Computed values

formula & case & theory & remark & result \\
\hline
ruthenium–tin neutral-atom pair in isolation & lowest electronic state found, relative to the separate atoms & scalar-relativistic LDA & not checked against measurements & interaction energy at a separation of 0.35 Å 8538.0 eV; interaction energy at a separation of 0.4 Å 5862.8 eV; interaction energy at a separation of 0.45 Å 4211.4 eV; interaction energy at a separation of 0.5 Å 3126.1 eV; interaction energy at a separation of 0.6 Å 1785.4 eV; interaction energy at a separation of 0.7 Å 1019.5 eV \\
cadmium–lanthanum neutral-atom pair in isolation & lowest electronic state found, relative to the separate atoms & scalar-relativistic CCSD(T) & not checked against measurements & interaction energy at a separation of 1 Å 290.6 eV; interaction energy at a separation of 1.1 Å 185.9 eV; interaction energy at a separation of 1.2 Å 122.1 eV; interaction energy at a separation of 1.3 Å 82.26 eV; interaction energy at a separation of 1.4 Å 56.58 eV; interaction energy at a separation of 1.5 Å 39.49 eV \\
neon–tantalum neutral-atom pair in isolation & lowest electronic state found, relative to the separate atoms & scalar-relativistic ωB97M-V & not checked against measurements & interaction energy at a separation of 0.6 Å 578.7 eV; interaction energy at a separation of 0.7 Å 326.9 eV \\
xenon–thallium neutral-atom pair in isolation & lowest electronic state found, relative to the separate atoms & scalar-relativistic MP2 & not checked against measurements; lacks spin-orbit coupling, which matters here & interaction energy at a separation of 2 Å 9.767 eV; interaction energy at a separation of 2.2 Å 5.114 eV; interaction energy at a separation of 2.4 Å 2.652 eV; interaction energy at a separation of 2.6 Å 1.328 eV; interaction energy at a separation of 2.8 Å 0.619 eV; interaction energy at a separation of 3 Å 0.248 eV \\
neon–chlorine neutral-atom pair in isolation & lowest electronic state found, relative to the separate atoms & scalar-relativistic r2SCAN & not checked against measurements & interaction energy at a separation of 1.5 Å 6.204 eV; interaction energy at a separation of 1.6 Å 4.264 eV; interaction energy at a separation of 1.8 Å 1.934 eV; interaction energy at a separation of 2 Å 0.834 eV; interaction energy at a separation of 2.2 Å 0.336 eV; interaction energy at a separation of 2.4 Å 0.120 eV \\
germanium–thallium neutral-atom pair in isolation & lowest electronic state found, relative to the separate atoms & scalar-relativistic MP2 & not checked against measurements; lacks spin-orbit coupling, which matters here & interaction energy at a separation of 1.8 Å 4.613 eV; interaction energy at a separation of 2 Å 0.869 eV; interaction energy at a separation of 2.2 Å -1.002 eV; interaction energy at a separation of 2.4 Å -1.837 eV \\
hydrogen–germanium neutral-atom pair in isolation & lowest electronic state found, relative to the separate atoms & scalar-relativistic Hartree-Fock & not checked against measurements & interaction energy at a separation of 1.2 Å -0.024 eV; interaction energy at a separation of 1.3 Å -1.075 eV \\
sodium–rhenium neutral-atom pair in isolation & lowest electronic state found, relative to the separate atoms & scalar-relativistic PBE0 & not checked against measurements; lacks spin-orbit coupling, which matters here & interaction energy at a separation of 2.6 Å -0.032 eV \\
rhodium–lanthanum neutral-atom pair in isolation & lowest electronic state found, relative to the separate atoms & scalar-relativistic MP2 & not checked against measurements & interaction energy at a separation of 0.6 Å 1910.2 eV; interaction energy at a separation of 0.7 Å 1100.5 eV; interaction energy at a separation of 0.9 Å 418.4 eV; interaction energy at a separation of 1 Å 254.8 eV; interaction energy at a separation of 1.1 Å 153.7 eV; interaction energy at a separation of 1.2 Å 91.60 eV \\
chromium–technetium neutral-atom pair in isolation & lowest electronic state found, relative to the separate atoms & scalar-relativistic ωB97M-V & not checked against measurements & interaction energy at a separation of 1.2 Å 30.84 eV; interaction energy at a separation of 1.3 Å 16.32 eV; interaction energy at a separation of 1.4 Å 7.947 eV; interaction energy at a separation of 1.5 Å 3.464 eV; interaction energy at a separation of 1.6 Å 1.175 eV; interaction energy at a separation of 1.8 Å -0.482 eV \\
an isolated pair of neutral I and Au atoms & lowest electronic state found, relative to the separate atoms & scalar-relativistic LDA & not checked against measurements & interaction energy at a separation of 1.5 Å 33.70 eV; interaction energy at a separation of 1.6 Å 20.23 eV; interaction energy at a separation of 1.8 Å 5.642 eV; interaction energy at a separation of 2 Å -0.468 eV; interaction energy at a separation of 2.2 Å -2.771 eV; interaction energy at a separation of 2.4 Å -3.372 eV \\
iodine–xenon neutral-atom pair in isolation & lowest electronic state found, relative to the separate atoms & scalar-relativistic Hartree-Fock & not checked against measurements & interaction energy at a separation of 0.8 Å 832.2 eV; interaction energy at a separation of 0.9 Å 538.5 eV; interaction energy at a separation of 1 Å 354.7 eV; interaction energy at a separation of 1.1 Å 240.7 eV; interaction energy at a separation of 1.2 Å 168.0 eV; interaction energy at a separation of 1.3 Å 119.8 eV \\
ruthenium–bismuth neutral-atom pair in isolation & lowest electronic state found, relative to the separate atoms & scalar-relativistic ωB97M-V & not checked against measurements & interaction energy at a separation of 0.9 Å 489.5 eV; interaction energy at a separation of 1 Å 312.1 eV; interaction energy at a separation of 1.1 Å 203.2 eV \\
an isolated pair of neutral Mg and Ti atoms & lowest electronic state found, relative to the separate atoms & scalar-relativistic Hartree-Fock & not checked against measurements & interaction energy at a separation of 1 Å 71.40 eV; interaction energy at a separation of 1.1 Å 47.52 eV; interaction energy at a separation of 1.2 Å 32.07 eV; interaction energy at a separation of 1.3 Å 22.26 eV; interaction energy at a separation of 1.4 Å 15.93 eV; interaction energy at a separation of 1.5 Å 11.79 eV \\
an isolated pair of neutral H and Ti atoms & lowest electronic state found, relative to the separate atoms & scalar-relativistic Hartree-Fock & not checked against measurements & interaction energy at a separation of 0.05 Å 4498.8 eV; interaction energy at a separation of 0.07 Å 2871.1 eV; interaction energy at a separation of 0.1 Å 1713.8 eV; interaction energy at a separation of 0.125 Å 1215.3 eV; interaction energy at a separation of 0.15 Å 908.6 eV; interaction energy at a separation of 0.2 Å 563.0 eV \\
an isolated pair of neutral N and Y atoms & lowest electronic state found, relative to the separate atoms & scalar-relativistic MP2 & not checked against measurements & interaction energy at a separation of 0.15 Å 9085.3 eV; interaction energy at a separation of 0.2 Å 5303.5 eV; interaction energy at a separation of 0.25 Å 3429.4 eV; interaction energy at a separation of 0.3 Å 2276.2 eV; interaction energy at a separation of 0.35 Å 1554.6 eV; interaction energy at a separation of 0.4 Å 1094.3 eV \\
an isolated pair of neutral Ne and Cs atoms & lowest electronic state found, relative to the separate atoms & scalar-relativistic LDA & not checked against measurements & interaction energy at a separation of 0.2 Å 9706.6 eV; interaction energy at a separation of 0.25 Å 5977.6 eV; interaction energy at a separation of 0.3 Å 3967.8 eV; interaction energy at a separation of 0.4 Å 1964.9 eV; interaction energy at a separation of 0.45 Å 1420.0 eV; interaction energy at a separation of 0.5 Å 1050.3 eV \\
phosphorus–selenium neutral-atom pair in isolation & lowest electronic state found, relative to the separate atoms & scalar-relativistic LDA & not checked against measurements & interaction energy at a separation of 1.1 Å 56.50 eV; interaction energy at a separation of 1.2 Å 35.26 eV; interaction energy at a separation of 1.3 Å 20.58 eV; interaction energy at a separation of 1.4 Å 10.65 eV; interaction energy at a separation of 1.5 Å 4.116 eV; interaction energy at a separation of 1.6 Å -0.060 eV \\
hafnium–tantalum neutral-atom pair in isolation & lowest electronic state found, relative to the separate atoms & scalar-relativistic ωB97M-V & not checked against measurements & interaction energy at a separation of 0.9 Å 433.8 eV; interaction energy at a separation of 1 Å 256.6 eV \\
beryllium–tellurium neutral-atom pair in isolation & lowest electronic state found, relative to the separate atoms & scalar-relativistic r2SCAN & not checked against measurements & interaction energy at a separation of 0.9 Å 67.47 eV; interaction energy at a separation of 1 Å 44.66 eV; interaction energy at a separation of 1.1 Å 29.92 eV; interaction energy at a separation of 1.2 Å 19.79 eV; interaction energy at a separation of 1.3 Å 12.56 eV; interaction energy at a separation of 1.4 Å 7.350 eV \\
helium–silver neutral-atom pair in isolation & lowest electronic state found, relative to the separate atoms & scalar-relativistic Hartree-Fock & not checked against measurements & interaction energy at a separation of 1.3 Å 5.353 eV; interaction energy at a separation of 1.4 Å 3.655 eV; interaction energy at a separation of 1.5 Å 2.557 eV; interaction energy at a separation of 1.6 Å 1.836 eV; interaction energy at a separation of 1.8 Å 1.019 eV; interaction energy at a separation of 2 Å 0.611 eV \\
an isolated pair of neutral Zn and Br atoms & lowest electronic state found, relative to the separate atoms & scalar-relativistic Hartree-Fock & not checked against measurements & interaction energy at a separation of 1.2 Å 45.06 eV; interaction energy at a separation of 1.3 Å 29.08 eV; interaction energy at a separation of 1.4 Å 18.51 eV; interaction energy at a separation of 1.5 Å 11.43 eV; interaction energy at a separation of 1.6 Å 6.673 eV; interaction energy at a separation of 1.8 Å 1.405 eV \\
an isolated pair of neutral As and Zr atoms & lowest electronic state found, relative to the separate atoms & scalar-relativistic ωB97M-V & not checked against measurements & interaction energy at a separation of 2.2 Å -2.734 eV \\
krypton–rubidium neutral-atom pair in isolation & lowest electronic state found, relative to the separate atoms & scalar-relativistic PBE0 & not checked against measurements & interaction energy at a separation of 3.5 Å 0.079 eV; interaction energy at a separation of 3.75 Å 0.043 eV \\